Simulation summary

formula & case & method & remark & result \\
\hline
the aqueous cleavage of the Ge-Si bond of Ge(SiH3)2(OH)-SiH3 (a cluster model of SiGe) by F⁻ & 3 further explicit waters, etchant at 1 mol/L, associative path & PBE0-D3(BJ)/SMD//B3LYP-D4 & this method missed its lab check; the change with temperature is unreliable; ωB97M-V's barriers for Ge and SiGe are far above those from measured etch rates & log10 of the pseudo-first-order Eyring rate constant per bond in s⁻¹ at 80 °C and 1 mol/L etchant -10.2 \\
aqueous cleavage of the Sn-O bond of Sn(OH)3-OZn(OH)(H2O)2 (a cluster model of an oxide of In, Ga, Zn or Sn, such as IGZO or ITO) by water & 3 further explicit waters, in pure water, hydrolysis & r2SCAN-D4/SMD//B3LYP-D4 & this method missed its lab check; the change with temperature is unreliable; the metal has fewer neighbors than in many solids, so may react far more easily than its film; the metal may hold too few waters; ωB97M-V's barriers on metals are below measured ones; forms with a further bridge, which can be much lower, were left out & decadic logarithm of the Eyring–Polanyi rate per bond in s⁻¹ at 80 °C in neat water 4.7; decadic logarithm of the Eyring–Polanyi rate per bond in s⁻¹ at 160 °C in neat water 6.1 \\
In–O bond cleavage in In(OH)$_2$(H$_2$O)-OIn(OH)$_2$(H$_2$O) (a cluster model of In$_2$O$_3$) by H$_2$PO$_4$⁻ in aqueous solution & 3 further explicit waters, etchant at 1 mol/L, a path on which the metal first binds the new group & ωB97M-V/C-PCM//B3LYP-D4 & this method missed its lab check; the change with temperature is unreliable; the metal has fewer neighbors than in many solids, so may react far more easily than its film; the metal may hold too few waters; ωB97M-V's barriers on metals are below measured ones; forms with a further bridge, which can be much lower, were left out & log10 of the pseudo-first-order Eyring rate constant per bond in s⁻¹ at 80 °C and 1 mol/L etchant 3.6; log10 of the pseudo-first-order Eyring rate constant per bond in s⁻¹ at 160 °C and 1 mol/L etchant 5.2 \\
reaction in water of the NH$_2$O⁻ anion with the silicon nitride model compound Si(NHSiH$_3$)$_3$-NH$_2$ to break the Si–N bond & 3 further explicit waters, etchant at 1 mol/L, associative path & PBE0-D3(BJ)/SMD//B3LYP-D4 & this method missed its lab check; the change with temperature is unreliable; a lower path may exist; ωB97M-V's Si-N barriers are far below those from measured etch rates & log10 of the pseudo-first-order Eyring rate constant per bond in s⁻¹ at 80 °C and 1 mol/L etchant 0.2 \\
aqueous cleavage of the Si-O bond of Si(CH3)3-OSi(OH)3 (a cluster model of a silylated oxide or low-k film) by water (helped by H2PO4⁻) & 3 further explicit waters, etchant at 1 mol/L, direct path with no adduct & PBE0-D3(BJ)/SMD//B3LYP-D4 & this method missed its lab check; the change with temperature is unreliable & log10 of the pseudo-first-order Eyring rate constant per bond in s⁻¹ at 80 °C and 1 mol/L etchant -4.6; log10 of the pseudo-first-order Eyring rate constant per bond in s⁻¹ at 160 °C and 1 mol/L etchant -3.3 \\
Si-Si cleavage step in aqueous OH⁻ etching of the silicon beneath the native oxide (modeled with the Si(OSiH$_3$)$_3$-SiH$_3$ cluster) & 3 further explicit waters, etchant at 1 mol/L, associative path & LC-ωPBE-D3(BJ)/SMD//B3LYP-D4 & this method missed its lab check; the change with temperature is unreliable & log10 of the pseudo-first-order Eyring rate constant per bond in s⁻¹ at 80 °C and 1 mol/L etchant 3.9 \\
aqueous-phase Si–Br scission of SiH$_3$-Br by the HF$_2$⁻ ion & 3 further explicit waters, etchant at 1 mol/L, associative path & ωB97M-V/C-PCM//B3LYP-D4 & this method missed its lab check; the change with temperature is unreliable; rough, as its top isn't a saddle & log10 of the pseudo-first-order Eyring rate constant per bond in s⁻¹ at 80 °C and 1 mol/L etchant 7.1 \\
the aqueous cleavage of the Ti-O bond of Ti(OH)3-OTi(OH)3 (a cluster model of TiO2) by HO2⁻ (keeping its O-O bond) & 3 further explicit waters, etchant at 1 mol/L, a path on which the metal first binds the new group & r2SCAN-D4/SMD//B3LYP-D4 & this method missed its lab check; the change with temperature is unreliable; the metal has fewer neighbors than in many solids, so may react far more easily than its film; the metal may hold too few waters; ωB97M-V's barriers on metals are below measured ones; forms with a further bridge, which can be much lower, were left out & log10 of the pseudo-first-order Eyring rate constant per bond in s⁻¹ at 80 °C and 1 mol/L etchant 5.0 \\
Si-Si cleavage reaction between F⁻(aq) and the SiH$_2$(OH)-SiH(SiH$_3$)$_2$ cluster model of silicon & 3 further explicit waters, etchant at 1 mol/L, associative path & ωB97M-V/C-PCM//B3LYP-D4 & this method missed its lab check; the change with temperature is unreliable & log10 of the pseudo-first-order Eyring rate constant per bond in s⁻¹ at 80 °C and 1 mol/L etchant 5.9 \\
aqueous cleavage of the Si-H bond of Si(AsH2)(SiH3)(OH)-H (a cluster model of silicon with arsenic) by HF & 3 further explicit waters, etchant at 1 mol/L, associative path & ωB97M-V/C-PCM//B3LYP-D4 & this method missed its lab check; the change with temperature is unreliable & log10 of the pseudo-first-order Eyring rate constant per bond in s⁻¹ at 80 °C and 1 mol/L etchant 1.0 \\
Si-O bond scission in Si(OH)$_3$-OTi(OH)$_3$ (Ti silicate cluster model) by aqueous F⁻ & 3 further explicit waters, etchant at 1 mol/L, associative path & ωB97M-V/C-PCM//B3LYP-D4 & this method missed its lab check; the change with temperature is unreliable; the metal has fewer neighbors than in many solids, so may react far more easily than its film; the metal may hold too few waters; forms with a further bridge, which can be much lower, were left out & log10 of the pseudo-first-order Eyring rate constant per bond in s⁻¹ at 80 °C and 1 mol/L etchant 6.6 \\
the aqueous cleavage of the Si-Si bond of SiF3-SiH3 (a cluster model of silicon) by F⁻ & 3 further explicit waters, etchant at 1 mol/L, associative path & r2SCAN-D4/SMD//B3LYP-D4 & this method missed its lab check; the change with temperature is unreliable & log10 of the pseudo-first-order Eyring rate constant per bond in s⁻¹ at 80 °C and 1 mol/L etchant 2.8 \\
the aqueous cleavage of the Si-O bond of Si(OH)2F-OSi(OH)3 (a cluster model of SiO2) by NH2O⁻ & 3 further explicit waters, etchant at 1 mol/L, associative path & ωB97M-V/C-PCM//B3LYP-D4 & this method missed its lab check; the change with temperature is unreliable & log10 of the pseudo-first-order Eyring rate constant per bond in s⁻¹ at 80 °C and 1 mol/L etchant 4.6 \\
aqueous etching reaction in which HF acts with H$_3$PO$_4$ to split the Si–N bond of Si(NHSiH$_3$)$_3$-NH$_2$ (a model cluster for Si3N4) & 3 further explicit waters, etchant at 1 mol/L, its parts already together, associative path & r2SCAN-D4/SMD//B3LYP-D4 & this method missed its lab check; the change with temperature is unreliable; ωB97M-V's Si-N barriers are far below those from measured etch rates & common logarithm of the transition-state theory (TST) rate per bond per second with 1 molar pre-associated etchant at 80 °C 2.9; common logarithm of the transition-state theory (TST) rate per bond per second with 1 molar pre-associated etchant at 160 °C 4.9 \\
aqueous oxidation of the Si-H bond of Si(OH)-H on an edge of a ten-atom cage cut from silicon and capped with H, as on a (100) face (a cluster model of silicon) by HO2⁻ & 3 further explicit waters, etchant at 1 mol/L, multistep oxidation & ωB97M-V/C-PCM//B3LYP-D4 & this method missed its lab check; the change with temperature is unreliable; probably too high, as this functional overestimates saddles with a long O-O bond & log10 of the pseudo-first-order Eyring rate constant per bond in s⁻¹ at 80 °C and 1 mol/L etchant 3.7 \\
the aqueous cleavage of the Si-O bond of Si(OH)F2-OH by water & 3 further explicit waters, in pure water, associative path & LC-ωPBE-D3(BJ)/SMD//B3LYP-D4 & this method missed its lab check; the change with temperature is unreliable; a lower path may exist & decadic logarithm of the Eyring–Polanyi rate per bond in s⁻¹ at 80 °C in neat water 1.8; decadic logarithm of the Eyring–Polanyi rate per bond in s⁻¹ at 160 °C in neat water 2.3 \\
reaction in water of the OH⁻ anion with the silicon nitride model compound Si(NH$_2$)$_2$F-NH$_2$ to break the Si–N bond & 3 further explicit waters, etchant at 1 mol/L, associative path & PBE0-D3(BJ)/SMD//B3LYP-D4 & this method missed its lab check; the change with temperature is unreliable; ωB97M-V's Si-N barriers are far below those from measured etch rates & log10 of the pseudo-first-order Eyring rate constant per bond in s⁻¹ at 80 °C and 1 mol/L etchant 1.6 \\
Si-Si bond cleavage in SiH(SiH$_3$)F-SiH$_3$ (a cluster model of silicon) by OH⁻ in aqueous solution & 3 further explicit waters, etchant at 1 mol/L, associative path & DLPNO-CCSD(T)/CBS//B3LYP-D4 plus ωB97M-V/SMD solvation & this method missed its lab check; the change with temperature is unreliable; rough, as its top isn't a saddle & log10 of the pseudo-first-order Eyring rate constant per bond in s⁻¹ at 80 °C and 1 mol/L etchant 5.2 \\
the aqueous cleavage of the Ge-Ge bond of GeH(GeH3)(SiH3)-GeH3 (a cluster model of SiGe) by F⁻ & 3 further explicit waters, etchant at 1 mol/L, direct path with no adduct & LC-ωPBE-D3(BJ)/SMD//B3LYP-D4 & this method missed its lab check; the change with temperature is unreliable; ωB97M-V's barriers for Ge and SiGe are far above those from measured etch rates & log10 of the pseudo-first-order Eyring rate constant per bond in s⁻¹ at 80 °C and 1 mol/L etchant -15.0 \\
Si-O bond breaking by F⁻(aq) in SiO$_2$ modeled as a Si(OH)$_3$-OSiH$_3$ cluster & 3 further explicit waters, etchant at 1 mol/L, associative path & PBE0-D3(BJ)/SMD//B3LYP-D4 & this method missed its lab check; the change with temperature is unreliable & log10 of the pseudo-first-order Eyring rate constant per bond in s⁻¹ at 80 °C and 1 mol/L etchant 2.5 \\
aqueous cleavage of the Si-O bond of SiH(OSiH3)2-OSiH3 (a cluster model of hydrogen silsesquioxane) by water (helped by H3PO4) & 3 further explicit waters, etchant at 1 mol/L, associative path & LC-ωPBE-D3(BJ)/SMD//B3LYP-D4 & this method missed its lab check; the change with temperature is unreliable & log10 of the pseudo-first-order Eyring rate constant per bond in s⁻¹ at 80 °C and 1 mol/L etchant 0.1; log10 of the pseudo-first-order Eyring rate constant per bond in s⁻¹ at 160 °C and 1 mol/L etchant 0.4 \\
the aqueous cleavage of the Ti-N bond of Ti(OH)3-NHTi(OH)3 (a cluster model of the oxidised surface of a nitride of Ti) by acetic acid & 3 further explicit waters, etchant at 1 mol/L, a path on which the metal first binds the new group & r2SCAN-D4/SMD//B3LYP-D4 & this method missed its lab check; the change with temperature is unreliable; a lower path may exist; the metal has fewer neighbors than in many solids, so may react far more easily than its film; the metal may hold too few waters; ωB97M-V's barriers on metals are below measured ones; forms with a further bridge, which can be much lower, were left out & log10 of the pseudo-first-order Eyring rate constant per bond in s⁻¹ at 80 °C and 1 mol/L etchant 10.3 \\
the aqueous cleavage of the Si-Si bond of Si(OH)3-SiH3 (a cluster model of silicon) by HF & 4 further explicit waters, etchant at 1 mol/L, associative path & LC-ωPBE-D3(BJ)/SMD//B3LYP-D4 & this method missed its lab check; the change with temperature is unreliable & log10 of the pseudo-first-order Eyring rate constant per bond in s⁻¹ at 80 °C and 1 mol/L etchant -1.4 \\
aqueous cleavage of the Ti-O bond of Ti(OH)3-OSi(OH)3 (a cluster model of a silicate of Ti) by acid hydrolysis with H3O⁺ & 3 further explicit waters, etchant at 1 mol/L, hydrolysis & r2SCAN-D4/SMD//B3LYP-D4 & this method missed its lab check; the change with temperature is unreliable; the metal has fewer neighbors than in many solids, so may react far more easily than its film; the metal may hold too few waters; ωB97M-V's barriers on metals are below measured ones; forms with a further bridge, which can be much lower, were left out & log10 of the pseudo-first-order Eyring rate constant per bond in s⁻¹ at 80 °C and 1 mol/L etchant 6.6; log10 of the pseudo-first-order Eyring rate constant per bond in s⁻¹ at 160 °C and 1 mol/L etchant 5.7 \\